| formula | case | method | result |
|---|---|---|---|
| 3R-MoS2 | two-dimensional (2D) nanosheet, 3 layers | LAK | electron effective mass 0.45 electron masses |
| B3 AlP(110) | 7.8 Å film | TPSS | ionization energy 5.85 eV |